Computed values

Within r²SCAN+rVV10, Na3CdBiO (space group Cmcm) is found to have a volume per atom of 21.7 Å^3/atom. trigonal Fe3Sc5O12 (space group No. 157) was studied in DFT-r2SCAN, where its magnetic moment equals 0.00 μ_B/atom. Within r²SCAN+rVV10, triclinic BiCu4O3 (space group No. 2) (remark: the magnetic order is undecided) is found to have a largest site-resolved magnetic moment of 0.34 μB, a magnetization of 0.09 T, a modulus of the electron spin polarization P(E_F) of 61 % and an energy of the lowest non-ferromagnetic order relative to the ferromagnetic state of 0.0 meV per magnetic atom. monoclinic B3C10N3 (space group No. 8) was studied in DFT-r2SCAN, where its shear modulus equals 102 GPa and its E equals 246 GPa. triclinic PtSc2S4 (space group No. 2) was studied in r²SCAN+rVV10, where its volume per atom equals 20.2 Å^3/atom. tetragonal Ag22Cd14Zn8S9 (space group No. 115) (along: 0 0 1) was studied in r²SCAN+rVV10, where its ideal tensile strength σ_ideal equals 7.4 GPa and its tensile strain at maximum stress equals 16 %. Pd3Au8 (space group C2/m) was studied in DFT-r2SCAN, where its shear modulus equals 36 GPa and its E equals 100 GPa. monoclinic Al2V2BO8 (space group No. 4) was studied in DFT-HSE06, where its ΔH_f equals -2.80 eV per atom. LiCuZnMn3O8 (space group P213) was studied in r²SCAN+U, where its theoretical smallest direct gap equals 0.60 eV. orthorhombic ZrV2O5 (space group No. 26) was studied in r²SCAN+U, where its calculated density equals 5.58 g/cm³. Within r²SCAN+rVV10, monoclinic Ti2RuO7 (space group No. 8) is found to have a calculated density of 4.67 g/cm³, a signed distance to the hull of all other phases (positive above) of 35 meV per atom, an atomization energy per atom of 6.02 eV per atom and a D(E_F) of 0.13 per eV per atom. tetragonal AlBO3 (space group No. 119) was studied in DFT-r2SCAN, where its shear modulus equals 225 GPa and its E equals 537 GPa. orthorhombic TiP2S6 (space group No. 43) was studied in DD-r²SCANH, where its minimum direct energy gap less the fundamental gap with the dielectric-dependent hybrid DD-r²SCANH equals 0.03 eV. Fe3Pt (space group Fm-3m) was studied in DFT-r2SCAN, where its energy of the lowest non-ferromagnetic order relative to the ferromagnetic state equals 193 meV per magnetic atom. ZrTiMn3Ni (space group R3m) was studied in DFT-r2SCAN, where its volume per atom equals 15.2 Å^3/atom. Within PBEsol+DMFT at 600 K with a fixed double counting, paramagnetic, eta-W3Mn3C (double counting: fixed, bands: pbesol, kelvin: 600) is found to have a PM-state E_gap (DMFT) of 0.0 eV, a mass renormalisation factor within DMFT of 1.90, a coefficient of the T-linear electronic heat capacity per formula unit in DMFT of 27.7 mJ/(mol K²), a maximum persistent local magnetic moment along one axis in the paramagnetic state (DMFT) of 0.98 μB and a largest equal-time local moment along one axis in DMFT of 2.30 μB. Within DFT-r2SCAN, orthorhombic TaMo2N3 (space group No. 31) (nonmagnetic calculation) is found to have a compression modulus of 348 GPa. Within the RPA on formation and cohesion (on r²SCAN's orbitals), Sc2FeRh4AlB2 (space group P4/mbm) is found to have a RPA formation energy of -0.87 eV per atom and a RPA atomization energy per atom of 5.78 eV per atom. Within r²SCAN+rVV10, rhombohedral CuC (space group No. 166) is found to have a ΔH_f of 0.04 eV per atom. Within DFT-r2SCAN, trigonal Cu3InO6 (space group No. 164) is found to have a ΔH_f of -0.83 eV per atom. Within DFT-r2SCAN, Sc3HfH8 (space group Pm-3m) is found to have a compression modulus of 113 GPa. trigonal Ca2MgZnAs2Cl2 (space group No. 156) was studied in DFT-HSE06, where its theoretical electronic band gap equals 2.20 eV. Within DFT-r2SCAN, CaVC (space group P1) is found to have a calculated density of 2.73 g/cm³, a signed distance to the hull of all other phases (positive above) of 97 meV per atom, an atomization energy per atom of 5.12 eV per atom and a D(E_F) of 0.53 per eV per atom. Within r²SCAN+U+rVV10, monoclinic CoSbO3 (space group No. 4) is found to have a volume per atom of 11.8 Å^3/atom. tetragonal YMn2Cm2O4NCl2 (space group No. 115) was studied in DFT-r2SCAN, where its largest site-resolved magnetic moment equals 6.18 μB, its magnetization equals 0.00 T and its energy of the lowest non-ferromagnetic order relative to the ferromagnetic state equals -180 meV per magnetic atom. hexagonal SmAlSF4 (space group No. 194) was studied in r²SCAN+rVV10, where its ΔH_f equals -3.49 eV per atom. monoclinic NiPd5B (space group No. 8) was studied in DFT-r2SCAN (remark: the magnetic order is undecided), where its magnetic moment equals 0.00 μ_B/atom. NaMgAlIrO6 (space group R3) was studied in r²SCAN+rVV10, where its volume per atom equals 10.5 Å^3/atom. Within DFT-r2SCAN, trigonal Ti2Ta4VCr11 (space group No. 156) is found to have a volume per atom of 13.6 Å^3/atom. Within r²SCAN+U, monoclinic Cu2GeO4 (space group No. 12) is found to have a theoretical smallest direct gap of 1.44 eV. trigonal InGaSbSe (space group No. 164) (orbitals: Ga In Sb Se) was studied in r²SCAN+rVV10, where its theoretical isolated monolayer bandgap equals 0.19 eV. orthorhombic Cs2Se (space group No. 62) was studied in DFT-r2SCAN, where its calculated density equals 4.26 g/cm³, its signed distance to the hull of all other phases (positive above) equals -170 meV per atom and its atomization energy per atom equals 2.58 eV per atom. Experimentally, Cs2Se (phase not stated) has a density of 4.39 g/cm³ (pycnometric) and a cohesive energy of 2.85 eV per atom (heats of formation).